DFT results

Formula & Space group & System & Method & Remark & γ$_{surf}$ [J/m2] & expt. \\
\hline
WGeSi & P4/mmm, No. 123 & (110) face, 9.2 Å thick layer & PET-OMat-S (machine-learned potential) & - & 1.71 & - \\
SrMgO2 & Pnma & (001) surface, 17.1 Å film & RPBE & doubtful: it includes the strain energy of another functional's geometry & 0.92 & - \\
CdHg$_{2}$Te$_{3}$ & Imm2, No. 44 & (010) face, 13.8 Å thick layer & PBEsol & - & 0.18 & - \\
Si$_{2}$CGe & Cm, No. 8 & (010) face, 5.1 Å thick layer & LDA & doubtful: it includes the strain energy of another functional's geometry & 1.42 & - \\
pyrite-type PdSe$_{2}$ & - & (001) face, 12.5 Å thick layer & PET-OMat-S (machine-learned potential) & - & 0.20 & - \\
MnFeNi$_{2}$ & I$\bar{4}$m2, No. 119 & (100) face, 7.1 Å thick layer & MEAM (force field) & - & 2.03 & - \\
NiAgCu$_{2}$ & P2$_{1}$/m, No. 11 & (010) face, 5.3 Å thick layer & PBEsol & - & 1.66 & - \\
ordered W$_{0.25}$Mo$_{0.75}$ & C2/m, No. 12 & (100) face, 13.3 Å thick layer & rev-vdW-DF2 & doubtful: it includes the strain energy of another functional's geometry & 3.31 & - \\
LiCuO & I4/mmm, No. 139 & (110) face, 6.0 Å thick layer & RPBE & doubtful: it includes the strain energy of another functional's geometry & 0.32 & - \\
ordered Zr$_{0.5}$Ti$_{0.5}$Si$_{2}$ & F222, No. 22 & (110) face, 8.6 Å thick layer & PBE & - & 1.98 & - \\
rock salt SrS & - & (110) face, 8.5 Å thick layer & SCAN & doubtful: it includes the strain energy of another functional's geometry & 0.92 & - \\
GaAlNP & R3m, No. 160 & (11$\bar{2}$0) face, 8.6 Å thick layer & r2SCAN & - & 0.42 & - \\
ZnWO$_{4}$ & P2/c, No. 13 & (001) face, 5.0 Å thick layer & PBEsol & doubtful: it includes the strain energy of another functional's geometry & 0.80 & - \\
ZnO & - & (10$\bar{1}$0) face, 11.2 Å thick layer & MACE-MPA-0 (machine-learned potential) & - & 0.89 & - \\
TaC & P6$_{3}$mc, No. 186 & (11$\bar{2}$0) face, 5.1 Å thick layer & PBEsol & doubtful: it includes the strain energy of another functional's geometry & 2.32 & TaC (phase not stated): mean surface energy = 1.29 J/m² (1373 K) \\
trigonal Te & P3$_{2}$21, No. 154 & (0001) face, 9.9 Å thick layer & PBE & - & 0.32 & - \\
rock salt LaSe & - & (001) face, 9.2 Å thick layer & PBE+D4 & doubtful: it includes the strain energy of another functional's geometry & 0.67 & - \\
ordered Mg$_{0.25}$Cd$_{0.25}$Zn$_{0.5}$O & Amm2, No. 38 & (010) face, 8.0 Å thick layer & MACE-MPA-0 (machine-learned potential) & - & 1.72 & - \\
wurtzite AlAs & P63mc & (10-10) surface, 14.0 Å film & PBE & - & 0.63 & - \\
TiGeO$_{4}$ & Cmmm, No. 65 & (010) face, 13.0 Å thick layer & SevenNet-l3i5 (machine-learned potential) & - & 0.74 & - \\
ZrPtGe & F$\bar{4}$3m, No. 216 & (110) face, 10.8 Å thick layer & WC & doubtful: it includes the strain energy of another functional's geometry & 2.21 & - \\
ordered Ga$_{0.8}$Al$_{0.2}$As & I$\bar{4}$, No. 82 & (100) face, 4.5 Å thick layer & PBE+D4 & doubtful: it includes the strain energy of another functional's geometry & 1.26 & - \\
VNbN$_{2}$ & P3m1, No. 156 & (11$\bar{2}$0) face, 7.8 Å thick layer & PET-OMAD-S (machine-learned potential) & - & 1.46 & - \\
In & Fm$\bar{3}$m, No. 225 & (001) face, 14.4 Å thick layer & PBE+rVV10L & doubtful: it includes the strain energy of another functional's geometry & 0.49 & In (phase not stated): mean surface energy = 0.674 J/m² (high temperature, printed temperature unit doubtful) \\
AlBAsSb & R3m & (11-20) surface, 7.8 Å film & revPBE & doubtful: it includes the strain energy of another functional's geometry & 0.62 & - \\
delafossite CuInO$_{2}$ & - & (11$\bar{2}$0) face, 10.1 Å thick layer & LDA & doubtful: it includes the strain energy of another functional's geometry & 1.10 & - \\
ordered Mg$_{0.25}$Cd$_{0.75}$O & Amm2, No. 38 & (010) face, 4.3 Å thick layer & PBEsol & - & 2.13 & - \\
GaAl$_{2}$P$_{2}$As & P3m1, No. 156 & (11$\bar{2}$0) face, 7.8 Å thick layer & MACE-MPA-0 (machine-learned potential) & - & 0.71 & - \\
NbVO$_{5}$ & Cm, No. 8 & (010) face, 3.7 Å thick layer & PBE & - & 0.43 & - \\
CdZnTe2 & P3m1 & (11-20) surface, 8.8 Å film & PET-OMAD-S (machine-learned potential) & - & 0.22 & - \\
bcc Fe & Im$\bar{3}$m, No. 229 & (001) face, 11.2 Å thick layer & AM05 & - & 3.27 & Fe (bcc, Im-3m): mean surface energy = 2.1 J/m² \\
CsCNS & Pnma, No. 62 & (100) face, 12.3 Å thick layer & r2SCAN & - & 0.14 & - \\